1. MoTa2Tc2 (space group No. 65): DFT (r2SCAN) phonon-limited resistivity at 300 K along the most conductive direction (r2SCAN) 4.89 uOhm cm, r2SCAN electrical resistivity anisotropy ratio (max/min) 1.53, ρph(77 K) from Ziman's resistivity formula 0.66 uOhm cm, phonon-limited (1/ρ)(dρ/dT) at T = 300 K from r2SCAN 0.378 % per K, τ_Drude (300 K, r2SCAN) 33.6 fs, plasma energy ħω_p (r2SCAN) 5.11 eV
2. Cu5PtZn3 (space group No. 44): DFT (r2SCAN) phonon-limited resistivity at 300 K along the most conductive direction (r2SCAN) 5.92 uOhm cm, r2SCAN electrical resistivity anisotropy ratio (max/min) 1.33, phonon-limited resistivity at 77 K from the Ziman formula (r2SCAN) 1.24 uOhm cm, phonon-limited (1/ρ)(dρ/dT) at T = 300 K from r2SCAN 0.352 % per K, electron momentum relaxation time at 300 K (Drude model) 12.7 fs, plasma energy ħω_p (r2SCAN) 7.56 eV